crystal; symmetry; system; functional; mean Fermi velocity [×10⁵ m/s]
CaGaSn; P6_3/mmc; r2SCAN structure; r2SCAN + spin-orbit coupling; 5.66